Relaxed structures from a DFT study of N on Si's site near the interface of pseudomorphic Si0.75Ge0.25 on Si(001)

They can include metastable forms and reference structures, such as a clean host or a free molecule. Learned potentials proposed many of the starting structures, and made any amorphous part.

A periodic cell (Ge30NSi209, net moment 1 μB), relaxed in r2SCAN:
240
Lattice="12.174 0 0 0 12.174 0 0 0 32.9198" pbc="T T T"
Si 7.924 0.582 0.702
Si 11.569 1.839 0.705
Si 3.043 3.017 0.721
Si 6.685 4.27 0.701
Ge 10.347 5.457 0.729
Si 1.833 6.669 0.715
Si 5.475 7.909 0.712
Ge 9.128 9.119 0.721
Ge 0.635 10.295 0.699
Si 4.277 11.549 0.721
Ge 0.022 0.009 2.101
Si 3.669 1.196 2.091
Ge 7.315 2.424 2.098
Si 10.97 3.612 2.125
Si 2.41 4.835 2.072
Si 6.111 6.092 2.065
Si 9.757 7.294 2.133
Si 1.234 8.463 2.116
Si 4.864 9.72 2.094
Si 8.487 10.958 2.104
Ge 4.255 5.475 3.45
Si 7.918 6.688 3.45
Si 1.878 0.585 3.48
Si 5.477 1.772 3.479
Si 9.166 2.997 3.501
Si 0.609 4.258 3.475
Si 11.589 7.876 3.493
Si 3.048 9.109 3.473
Si 6.68 10.327 3.471
Ge 10.326 11.537 3.518
Si 7.304 8.493 4.807
Si 2.475 10.94 4.837
Si 9.724 1.201 4.92
Ge 1.225 2.413 4.875
Ge 4.874 3.604 4.89
Ge 8.539 4.855 4.868
Si 0.012 6.061 4.876
Si 3.622 7.296 4.855
Si 10.997 9.683 4.865
Si 6.095 12.143 4.856
Si 1.836 6.659 6.245
Ge 5.49 7.854 6.222
Ge 9.144 9.054 6.222
Si 4.269 11.567 6.215
Si 7.89 0.578 6.256
Si 11.555 1.79 6.271
Si 3.039 3.026 6.303
Si 6.713 4.224 6.275
Si 10.387 5.443 6.269
Ge 0.656 10.326 6.267
Si 3.656 1.18 7.615
Si 7.313 2.4 7.62
Si 10.983 3.617 7.63
Si 2.44 4.86 7.648
Si 6.091 6.024 7.644
Si 9.728 7.23 7.641
Si 1.261 8.457 7.645
Ge 4.893 9.744 7.632
Si 0.012 -0.001 7.659
Ge 8.522 10.908 7.678
Si 1.846 0.6 9.008
Si 5.485 1.787 8.961
Si 9.153 2.982 8.971
Si 0.617 4.245 9.014
Si 4.277 5.418 9.017
Si 7.91 6.622 9.001
Ge 11.567 7.895 9.016
Si 10.384 11.547 9.036
Ge 3.078 9.076 9.094
Si 6.69 10.25 9.09
Si 4.872 3.579 10.345
Si 8.524 4.794 10.316
Si 9.747 1.192 10.372
Si 1.272 2.439 10.373
Si 0.019 6.058 10.398
Si 10.957 9.74 10.42
Si 2.389 10.954 10.397
Ge 6.123 12.157 10.387
Ge 7.267 8.373 10.522
Ge 3.757 7.186 10.555
Si 6.737 4.116 11.617
Ge 11.6 1.798 11.748
Ge 10.302 5.5 11.737
Si 7.959 0.606 11.778
Si 3.073 3.055 11.763
Si 1.799 6.663 11.802
Si 9.133 9.147 11.782
Si 0.601 10.332 11.781
Ge 4.229 11.556 11.775
Si 5.556 7.663 12.15
Si 7.356 2.446 13.107
Si 2.61 4.928 13.143
Si 9.527 7.29 13.132
Si 1.174 8.502 13.138
Si 3.632 1.24 13.151
Ge 11.022 3.686 13.174
Ge 4.854 9.69 13.214
Si 8.514 10.957 13.157
Si 0.009 12.137 13.164
N 5.941 6.516 13.528
Si 4.531 5.722 14.401
Si 7.543 6.737 14.401
Si 1.829 0.599 14.512
Ge 5.498 1.876 14.511
Si 9.117 3.11 14.513
Si 0.749 4.31 14.506
Ge 11.436 7.921 14.498
Si 10.338 11.572 14.51
Si 2.962 9.13 14.567
Si 6.699 10.397 14.563
Si 4.934 3.808 15.813
Si 8.401 4.951 15.794
Si 6.078 0.029 15.921
Ge 9.713 1.253 15.893
Ge 1.241 2.453 15.9
Ge 0.005 6.088 15.907
Si 3.658 7.335 15.898
Si 7.27 8.552 15.895
Si 10.919 9.781 15.91
Si 2.41 10.976 15.904
Si 3.111 3.141 17.213
Si 10.257 5.508 17.203
Si 7.88 0.626 17.295
Si 11.555 1.862 17.287
Si 6.697 4.296 17.27
Si 1.851 6.725 17.281
Si 5.458 7.97 17.278
Si 9.106 9.144 17.259
Si 0.584 10.379 17.262
Si 4.243 11.593 17.26
Si 12.16 0.029 18.632
Si 3.67 1.283 18.589
Si 7.293 2.466 18.637
Si 10.903 3.697 18.601
Si 2.438 4.899 18.63
Si 6.077 6.128 18.624
Si 9.726 7.322 18.614
Si 1.219 8.557 18.623
Si 4.854 9.784 18.646
Si 8.502 10.968 18.634
Si 1.832 0.658 19.959
Si 5.472 1.853 19.995
Si 9.117 3.065 19.997
Si 0.582 4.293 19.959
Si 4.259 5.508 19.995
Si 7.904 6.721 19.989
Si 11.56 7.928 19.974
Si 3.032 9.166 20
Si 6.684 10.372 20.005
Si 10.336 11.582 19.99
Si 1.197 2.467 21.331
Si 12.169 6.109 21.344
Si 10.95 9.753 21.345
Si 2.431 11.003 21.342
Si 6.08 0.027 21.36
Si 9.728 1.234 21.353
Si 4.861 3.678 21.356
Si 8.511 4.893 21.354
Si 3.645 7.332 21.356
Si 7.297 8.542 21.359
Si 7.908 0.626 22.721
Si 11.559 1.842 22.709
Si 3.026 3.067 22.704
Si 6.69 4.278 22.72
Si 10.344 5.495 22.71
Si 1.819 6.714 22.712
Si 5.473 7.93 22.72
Si 9.128 9.146 22.716
Si 0.605 10.373 22.703
Si 4.254 11.588 22.717
Si 12.167 0.016 24.075
Si 3.64 1.24 24.073
Si 7.3 2.45 24.082
Si 10.952 3.667 24.075
Si 2.427 4.886 24.076
Si 6.082 6.102 24.082
Si 9.737 7.317 24.077
Si 1.213 8.544 24.07
Si 4.864 9.758 24.078
Si 8.518 10.971 24.08
Si 1.82 0.621 25.439
Si 5.47 1.837 25.438
Si 9.129 3.052 25.441
Si 0.604 4.272 25.44
Si 4.256 5.486 25.44
Si 7.913 6.703 25.441
Si 11.564 7.926 25.438
Si 3.04 9.142 25.438
Si 6.692 10.357 25.441
Si 10.345 11.577 25.443
Si 6.08 0.008 26.802
Si 9.737 1.226 26.808
Si 1.214 2.445 26.805
Si 4.866 3.659 26.803
Si 8.518 4.874 26.806
Si 12.171 6.096 26.804
Si 3.648 7.313 26.8
Si 7.304 8.528 26.803
Si 10.955 9.748 26.804
Si 2.432 10.967 26.802
Si 7.908 0.611 28.166
Si 11.566 1.831 28.171
Si 3.044 3.046 28.168
Si 6.692 4.259 28.168
Si 10.346 5.477 28.167
Si 1.827 6.699 28.166
Si 5.478 7.911 28.161
Si 9.13 9.134 28.168
Si 0.61 10.351 28.166
Si 4.258 11.568 28.168
Si 0.005 0.001 29.529
Si 3.653 1.219 29.535
Si 7.3 2.431 29.535
Si 10.957 3.653 29.539
Si 2.436 4.872 29.529
Si 6.079 6.083 29.528
Si 9.734 7.301 29.527
Si 1.221 8.523 29.53
Si 4.873 9.734 29.522
Si 8.521 10.96 29.531
Si 1.83 0.603 30.898
Si 5.478 1.819 30.907
Si 9.127 3.033 30.897
Si 0.618 4.257 30.896
Si 4.258 5.472 30.901
Si 7.905 6.689 30.887
Si 11.565 7.9 30.883
Si 3.056 9.119 30.891
Si 6.695 10.342 30.89
Si 10.354 11.567 30.889
Si 8.498 4.857 32.247
Si 7.28 8.506 32.247
Si 10.957 9.727 32.227
Si 2.477 10.951 32.246
Si 9.746 1.21 32.268
Si 1.223 2.428 32.263
Si 4.86 3.644 32.271
Si 0.019 6.086 32.254
Si 3.652 7.295 32.27
Si 6.094 12.161 32.266

A periodic cell (Ge30NSi209, charge +1), relaxed in r2SCAN:
240
Lattice="12.174 0 0 0 12.174 0 0 0 32.9198" pbc="T T T"
Si 7.927 0.589 0.701
Si 11.571 1.851 0.704
Si 3.045 3.026 0.72
Si 6.688 4.277 0.699
Ge 10.352 5.469 0.726
Si 1.84 6.684 0.721
Si 5.477 7.92 0.715
Ge 9.13 9.129 0.724
Ge 0.636 10.306 0.702
Si 4.275 11.56 0.722
Ge 0.029 0.024 2.101
Si 3.67 1.208 2.093
Ge 7.321 2.433 2.096
Si 10.982 3.628 2.123
Si 2.421 4.847 2.072
Si 6.119 6.101 2.064
Si 9.768 7.305 2.132
Si 1.25 8.484 2.124
Si 4.869 9.736 2.097
Si 8.494 10.97 2.108
Si 7.928 6.699 3.447
Si 1.877 0.605 3.488
Si 5.481 1.788 3.478
Si 9.175 3.017 3.492
Si 0.623 4.27 3.476
Ge 4.265 5.491 3.45
Si 11.603 7.888 3.492
Si 3.059 9.142 3.491
Si 6.682 10.35 3.474
Ge 10.333 11.557 3.524
Si 7.31 8.51 4.793
Si 9.74 1.231 4.919
Ge 1.237 2.432 4.889
Ge 4.888 3.619 4.889
Ge 8.55 4.867 4.867
Si 0.036 6.077 4.874
Si 3.635 7.315 4.854
Si 11.027 9.701 4.86
Si 2.493 10.982 4.861
Si 6.098 12.167 4.864
Si 7.889 0.643 6.248
Ge 5.503 7.879 6.22
Ge 9.152 9.079 6.198
Si 11.563 1.812 6.285
Si 3.062 3.042 6.308
Si 6.726 4.241 6.277
Si 10.407 5.452 6.257
Si 1.858 6.672 6.252
Ge 0.677 10.339 6.288
Si 4.28 11.631 6.256
Si 10.992 3.642 7.645
Si 2.474 4.871 7.647
Si 6.099 6.043 7.634
Si 9.766 7.263 7.601
Ge 4.891 9.769 7.621
Ge 8.582 10.966 7.614
Si 0.037 0.019 7.667
Si 3.701 1.256 7.691
Si 7.314 2.437 7.659
Si 1.305 8.464 7.662
Si 1.871 0.611 9.027
Si 9.159 3.029 8.997
Si 0.655 4.246 9.001
Si 4.306 5.421 9.033
Si 7.928 6.643 8.967
Ge 11.577 7.915 9.004
Si 6.703 10.386 9.008
Si 10.391 11.584 9.041
Si 5.517 1.912 9.092
Ge 3.121 9.063 9.147
Si 8.563 4.861 10.341
Ge 7.437 8.55 10.282
Ge 6.12 0.023 10.419
Si 9.749 1.224 10.381
Si 1.297 2.445 10.381
Si 0.076 6.073 10.35
Si 10.959 9.76 10.399
Si 2.403 10.946 10.407
Si 4.967 3.746 10.533
Ge 3.878 7.15 10.614
Ge 10.389 5.525 11.712
Si 7.945 0.699 11.797
Ge 11.613 1.803 11.753
Si 3.089 3.029 11.796
Si 1.817 6.651 11.785
Si 9.124 9.193 11.81
Si 0.605 10.328 11.79
Ge 4.27 11.416 11.812
Si 6.842 4.54 11.893
Si 5.237 6.996 12.728
N 6.773 6.093 12.827
Si 7.308 2.553 13.137
Si 9.753 7.348 13.104
Si 1.253 8.507 13.127
Si 3.639 1.159 13.153
Ge 10.923 3.653 13.17
Si 2.338 4.822 13.155
Ge 4.964 9.451 13.232
Si 8.506 11.021 13.163
Si 0.005 12.131 13.168
Si 7.843 6.59 14.213
Si 4.078 5.674 14.44
Si 1.818 0.586 14.517
Ge 5.465 1.877 14.509
Si 9.087 3.049 14.549
Si 0.572 4.246 14.543
Ge 11.564 7.95 14.519
Si 10.346 11.556 14.52
Si 2.988 9.138 14.584
Si 6.723 10.352 14.559
Si 4.851 3.815 15.791
Si 8.448 4.907 15.809
Si 7.256 8.407 15.758
Si 6.06 0.002 15.902
Ge 9.712 1.208 15.915
Ge 1.208 2.423 15.914
Ge 12.152 6.074 15.934
Si 10.917 9.763 15.917
Si 2.397 10.973 15.909
Si 3.529 7.339 15.969
Si 3.076 3.123 17.225
Si 6.658 4.303 17.214
Si 10.251 5.488 17.241
Si 5.445 7.911 17.217
Si 9.066 9.061 17.196
Si 7.856 0.592 17.286
Si 11.54 1.83 17.313
Si 0.57 10.364 17.277
Si 4.232 11.579 17.257
Si 1.773 6.714 17.359
Si 3.647 1.263 18.592
Si 7.262 2.46 18.595
Si 10.899 3.672 18.618
Si 6.057 6.105 18.61
Si 9.701 7.305 18.625
Si 4.851 9.74 18.602
Si 8.473 10.907 18.591
Si 12.146 0.003 18.651
Si 2.413 4.874 18.655
Si 1.169 8.555 18.666
Si 1.818 0.638 19.971
Si 5.457 1.845 19.981
Si 9.083 3.05 19.979
Si 0.564 4.27 19.985
Si 4.245 5.492 19.996
Si 7.876 6.704 19.987
Si 11.518 7.922 20.003
Si 3.028 9.145 19.986
Si 6.663 10.341 19.985
Si 10.3 11.541 19.97
Si 6.067 0.009 21.338
Si 9.698 1.21 21.328
Si 1.184 2.444 21.345
Si 8.491 4.875 21.349
Si 2.427 10.98 21.339
Si 4.85 3.663 21.354
Si 12.147 6.095 21.354
Si 3.632 7.318 21.354
Si 7.275 8.525 21.357
Si 10.918 9.745 21.363
Si 7.888 0.609 22.711
Si 11.531 1.82 22.697
Si 3.016 3.055 22.708
Si 6.674 4.265 22.72
Si 10.321 5.479 22.712
Si 1.804 6.704 22.712
Si 5.455 7.919 22.722
Si 9.099 9.133 22.725
Si 0.592 10.36 22.699
Si 4.246 11.577 22.71
Si 12.153 0.004 24.071
Si 3.633 1.228 24.072
Si 7.287 2.436 24.077
Si 10.934 3.649 24.069
Si 2.416 4.878 24.076
Si 6.069 6.092 24.082
Si 9.719 7.305 24.079
Si 1.2 8.534 24.07
Si 4.853 9.75 24.078
Si 8.499 10.963 24.083
Si 1.808 0.615 25.434
Si 5.461 1.829 25.438
Si 9.115 3.041 25.44
Si 0.59 4.261 25.434
Si 4.243 5.48 25.441
Si 7.898 6.695 25.445
Si 11.55 7.917 25.436
Si 3.027 9.138 25.437
Si 6.677 10.351 25.446
Si 10.333 11.567 25.441
Si 6.071 0.004 26.806
Si 9.73 1.22 26.808
Si 1.207 2.44 26.802
Si 4.858 3.654 26.803
Si 8.509 4.866 26.806
Si 12.161 6.089 26.8
Si 3.64 7.31 26.799
Si 7.295 8.523 26.805
Si 10.945 9.741 26.804
Si 2.422 10.964 26.8
Si 7.901 0.608 28.167
Si 11.559 1.83 28.17
Si 3.037 3.044 28.167
Si 6.684 4.256 28.169
Si 10.338 5.474 28.166
Si 1.818 6.697 28.163
Si 5.47 7.91 28.162
Si 9.122 9.131 28.169
Si 0.602 10.349 28.164
Si 4.248 11.567 28.169
Si 0.002 0.002 29.528
Si 3.649 1.221 29.535
Si 7.297 2.431 29.535
Si 10.955 3.654 29.539
Si 2.434 4.873 29.528
Si 6.076 6.084 29.529
Si 9.731 7.3 29.527
Si 1.217 8.524 29.528
Si 4.868 9.736 29.523
Si 8.518 10.959 29.533
Si 1.826 0.607 30.898
Si 5.476 1.822 30.906
Si 9.125 3.037 30.897
Si 0.616 4.263 30.897
Si 4.256 5.476 30.901
Si 7.903 6.692 30.889
Si 11.563 7.905 30.883
Si 3.052 9.122 30.891
Si 6.691 10.346 30.892
Si 10.351 11.571 30.89
Si 8.501 4.863 32.247
Si 7.281 8.513 32.25
Si 10.959 9.734 32.229
Si 2.477 10.958 32.245
Si 9.749 1.216 32.267
Si 1.225 2.435 32.262
Si 4.862 3.649 32.27
Si 0.025 6.096 32.256
Si 3.655 7.302 32.272
Si 6.094 12.166 32.267

A periodic cell (Ge30NSi209, charge -1), relaxed in r2SCAN:
240
Lattice="12.174 0 0 0 12.174 0 0 0 32.9198" pbc="T T T"
Si 7.904 0.595 0.701
Si 11.554 1.847 0.706
Si 3.028 3.027 0.726
Si 6.671 4.282 0.704
Ge 10.331 5.466 0.73
Si 1.818 6.679 0.722
Si 5.459 7.923 0.719
Ge 9.11 9.132 0.726
Ge 0.617 10.304 0.703
Si 4.256 11.564 0.73
Ge 12.169 0.017 2.105
Si 3.638 1.21 2.104
Ge 7.292 2.435 2.102
Si 10.946 3.619 2.126
Si 2.388 4.842 2.079
Si 6.088 6.102 2.07
Si 9.73 7.301 2.131
Si 1.211 8.473 2.123
Si 4.84 9.735 2.103
Si 8.456 10.973 2.104
Si 1.837 0.602 3.495
Si 5.45 1.789 3.485
Si 9.139 3.011 3.508
Si 0.579 4.264 3.478
Ge 4.229 5.49 3.457
Si 7.89 6.701 3.455
Si 11.555 7.887 3.49
Si 3.019 9.13 3.482
Si 6.652 10.348 3.482
Ge 10.287 11.561 3.518
Si 7.269 8.507 4.811
Si 10.945 9.699 4.849
Si 9.685 1.22 4.936
Ge 1.161 2.423 4.9
Ge 4.839 3.616 4.897
Ge 8.502 4.866 4.875
Si 12.144 6.066 4.87
Si 3.587 7.313 4.86
Si 2.442 10.962 4.85
Si 6.067 12.168 4.87
Si 1.786 6.676 6.232
Ge 5.454 7.873 6.229
Ge 9.105 9.072 6.225
Ge 0.589 10.356 6.244
Si 4.24 11.597 6.229
Si 7.856 0.608 6.282
Si 11.483 1.824 6.324
Si 2.992 3.033 6.297
Si 6.676 4.239 6.287
Si 10.349 5.455 6.274
Si 3.62 1.21 7.636
Si 2.371 4.862 7.622
Si 6.042 6.037 7.648
Si 9.69 7.241 7.636
Si 1.176 8.485 7.602
Ge 4.862 9.77 7.638
Si 12.134 0.008 7.672
Si 7.269 2.428 7.657
Si 10.88 3.656 7.699
Ge 8.488 10.924 7.685
Si 1.804 0.603 9.009
Si 5.441 1.825 8.999
Si 0.563 4.26 9.024
Si 4.199 5.416 8.979
Si 7.874 6.643 8.993
Ge 11.517 7.913 9.018
Ge 2.98 9.119 9.016
Si 9.03 3.07 9.093
Si 6.666 10.274 9.107
Si 10.334 11.569 9.062
Ge 6.097 0.008 10.407
Si 9.686 1.224 10.395
Si 1.206 2.427 10.361
Si 4.809 3.623 10.374
Si 12.128 6.07 10.403
Ge 3.62 7.232 10.411
Si 10.91 9.75 10.442
Si 2.367 10.958 10.394
Si 8.344 4.903 10.479
Ge 7.245 8.381 10.513
Si 3.009 2.992 11.743
Si 7.893 0.726 11.817
Ge 11.553 1.802 11.761
Ge 10.248 5.559 11.78
Si 1.764 6.64 11.779
Si 9.101 9.157 11.83
Si 0.589 10.323 11.781
Ge 4.245 11.451 11.79
Si 6.409 4.493 11.865
Si 5.446 7.483 11.92
N 5.506 5.841 12.683
Si 3.632 1.175 13.137
Si 7.254 2.621 13.138
Si 2.464 4.837 13.117
Si 1.253 8.507 13.126
Ge 10.94 3.687 13.175
Si 9.643 7.358 13.246
Ge 4.947 9.521 13.197
Si 8.501 11.026 13.159
Si 0.004 12.134 13.163
Si 4.471 5.523 14.164
Si 1.836 0.567 14.509
Ge 5.484 1.818 14.522
Si 0.66 4.268 14.506
Si 7.816 6.708 14.537
Ge 11.566 7.955 14.509
Si 3.039 9.095 14.544
Si 10.348 11.571 14.519
Si 9.077 3.134 14.551
Si 6.755 10.321 14.568
Si 4.959 3.784 15.771
Si 3.802 7.243 15.755
Ge 9.729 1.258 15.89
Ge 1.258 2.432 15.894
Si 8.568 4.981 15.904
Ge 0.06 6.086 15.917
Si 7.413 8.519 15.923
Si 10.971 9.787 15.922
Si 2.461 10.942 15.888
Si 6.11 12.142 15.906
Si 3.147 3.128 17.195
Si 6.748 4.3 17.227
Si 1.976 6.684 17.206
Si 5.538 7.936 17.217
Si 7.905 0.605 17.289
Si 11.585 1.845 17.295
Si 10.38 5.475 17.298
Si 9.177 9.165 17.305
Si 0.64 10.368 17.261
Si 4.28 11.568 17.255
Si 0.032 0.015 18.635
Si 3.707 1.269 18.574
Si 7.321 2.465 18.61
Si 2.491 4.883 18.619
Si 6.121 6.111 18.603
Si 9.788 7.32 18.637
Si 1.295 8.516 18.576
Si 4.899 9.738 18.608
Si 10.994 3.665 18.659
Si 8.559 10.979 18.661
Si 1.876 0.652 19.958
Si 5.509 1.845 19.98
Si 9.151 3.052 19.989
Si 0.66 4.274 19.99
Si 4.308 5.496 19.985
Si 7.944 6.711 19.981
Si 11.634 7.916 19.965
Si 3.08 9.146 19.979
Si 6.719 10.353 19.988
Si 10.385 11.588 20.009
Si 6.11 0.012 21.342
Si 8.544 4.882 21.348
Si 0.041 6.099 21.349
Si 3.681 7.318 21.348
Si 11.002 9.742 21.338
Si 2.47 10.985 21.327
Si 9.767 1.237 21.363
Si 1.257 2.45 21.353
Si 4.899 3.666 21.351
Si 7.33 8.529 21.351
Si 7.935 0.615 22.712
Si 11.596 1.846 22.715
Si 3.075 3.057 22.718
Si 6.722 4.269 22.716
Si 10.376 5.489 22.704
Si 1.858 6.709 22.716
Si 5.503 7.922 22.715
Si 9.165 9.135 22.702
Si 0.643 10.37 22.701
Si 4.286 11.58 22.708
Si 0.02 0.012 24.073
Si 3.673 1.226 24.078
Si 7.324 2.439 24.077
Si 10.979 3.667 24.078
Si 2.456 4.88 24.081
Si 6.106 6.094 24.078
Si 9.761 7.31 24.073
Si 1.241 8.539 24.071
Si 4.888 9.749 24.073
Si 8.546 10.959 24.071
Si 1.842 0.62 25.44
Si 5.496 1.831 25.442
Si 9.149 3.049 25.438
Si 0.627 4.274 25.444
Si 4.279 5.485 25.443
Si 7.933 6.7 25.438
Si 11.585 7.925 25.435
Si 3.062 9.142 25.439
Si 6.715 10.352 25.436
Si 10.366 11.574 25.438
Si 6.098 0.001 26.803
Si 9.751 1.223 26.806
Si 1.228 2.444 26.806
Si 4.88 3.655 26.805
Si 8.531 4.87 26.803
Si 0.011 6.098 26.806
Si 3.662 7.311 26.801
Si 7.317 8.524 26.801
Si 10.967 9.745 26.803
Si 2.445 10.965 26.803
Si 7.919 0.611 28.167
Si 11.575 1.833 28.171
Si 3.054 3.049 28.169
Si 6.702 4.261 28.169
Si 10.354 5.479 28.166
Si 1.836 6.704 28.168
Si 5.488 7.914 28.163
Si 9.139 9.136 28.168
Si 0.619 10.353 28.166
Si 4.268 11.57 28.169
Si 0.006 0.002 29.53
Si 3.654 1.221 29.536
Si 7.301 2.432 29.535
Si 10.958 3.655 29.539
Si 2.438 4.875 29.532
Si 6.081 6.085 29.53
Si 9.734 7.302 29.527
Si 1.222 8.526 29.533
Si 4.873 9.736 29.525
Si 8.522 10.96 29.534
Si 1.827 0.609 30.9
Si 5.474 1.827 30.907
Si 9.124 3.039 30.898
Si 0.615 4.264 30.898
Si 4.256 5.479 30.905
Si 7.902 6.696 30.89
Si 11.561 7.906 30.885
Si 3.052 9.126 30.896
Si 6.689 10.35 30.894
Si 10.35 11.572 30.891
Si 8.487 4.862 32.247
Si 10.944 9.732 32.23
Si 9.735 1.215 32.269
Si 1.212 2.434 32.265
Si 4.85 3.65 32.274
Si 0.009 6.092 32.257
Si 3.641 7.302 32.277
Si 7.267 8.514 32.251
Si 2.464 10.958 32.251
Si 6.077 12.169 32.27
